Calculated properties

Formula  System  Theory  Remark  Result
gaseous SeCl(NHtBu)  name: (tert-butylamido)chloroselenium  ωB97M-V//ωB97X-D3(BJ)  not checked against measurements; spin-contaminated  anion vertical detachment energy (the anion is in loosely held pieces) 4.11 eV
gaseous Sn(OH)(iPr-amd)  name: (N,N'-diisopropylacetamidinato)(hydroxo)tin  ωB97M-V//ωB97X-D3(BJ)  not checked against measurements; the ion is at best metastable  anion vertical detachment energy 0.87 eV
gaseous MoCl2(NCMe)2  name: bis(acetonitrile)dichloromolybdenum  B2GP-PLYP-D3(BJ)//ωB97X-D3(BJ)  not checked against measurements  anion vertical detachment energy (the anion is rearranged) 2.88 eV
gaseous CoCp(C2Me2)(CO)  name: (2-butyne)(carbonyl)(cyclopentadienyl)cobalt  ωB97M-V//ωB97X-D3(BJ)  not checked against measurements  anion vertical detachment energy (the anion is rearranged) 1.73 eV
gaseous Fe(CO)4(NMe3)  name: tetracarbonyl(trimethylamine)iron  ωB97M-V//ωB97X-D3(BJ)  not checked against measurements  anion vertical detachment energy (the anion is in loosely held pieces) 2.76 eV
gaseous NO3  name: the neutral radical of the nitrato ligand  B2GP-PLYP-D3(BJ)//ωB97X-D3(BJ)  not checked against measurements; this method's vertical and adiabatic electronic energies are in an impossible order, so at least one is poor  anion vertical detachment energy 3.85 eV